DFT results

1. O-site N dopant in low-density a-InGaZnO$_{4}$ (5.24 g/cc), O site with bond lengths of 1.86, 1.90 Å (O–Ga) and 2.03, 2.27 Å (O–Zn) before defect formation, ε$_{F}$ at the CBM, μ = ½E(N$_{2}$) and ½E(O$_{2}$): HSE06 (relaxed in HSE06) (remark: a learned potential made the glass; not checked against measurements, and a related check on crystals missed; one site in one model) ΔE$_{f}$ (charge 0) 4.67 eV, ΔE$_{f}$ (charge -1) 3.28 eV